PBEsol gives InLiO in P4/mmm (-2.25% biaxial strain in the (001) plane) a lattice strain Δd/d_0 of the (001) planes of 0.433 %.
PBE gives Co4Hf4Si7 in I4/mmm (-3% biaxial strain in the (001) plane) a lattice strain Δd/d_0 of the (001) planes of 1.673 %.
PBE predicts that CoNiZnSn in P4mm (+1.2% biaxial strain in the (001) plane) has a lattice strain Δd/d_0 of the (001) planes of -1.246 %.
PBE predicts that CuAu-I ordered InGaAs2 (+0.75% biaxial strain in the (001) plane) has a lattice strain Δd/d_0 of the (001) planes of -0.728 %.